Computed values

At the PBEsol on HSE06 geometries level, N incorporated on the O sublattice in bixbyite In₂O₃ (charge +2, spin 1/2, about C1 symmetry, nucleus: In with 5 O at 2.14 to 2.19 Å and 1 N at 2.29 Å, 2.29 Å from the atom with the most spin) (remark: the isotropic part lacks core polarization) shows an indium-115 isotropic HFC constant of -103 MHz and an axial hyperfine parameter b for indium-115 (with A∥ = a + 2b) of 2.68 MHz. According to DD-PBE0 on HSE06 geometries, the vacancy-H pair (V_In–Hᵢ) in zinc-blende InP (charge -1, spin 1/2, about Cs symmetry, nucleus: In with 4 P at 2.55 to 2.57 Å, 2.56 Å from the atom with the most spin) (remark: the isotropic part lacks core polarization) has an indium-115 isotropic HFC constant of -91.3 MHz and an axial hyperfine parameter b for indium-115 (with A∥ = a + 2b) of -1.52 MHz.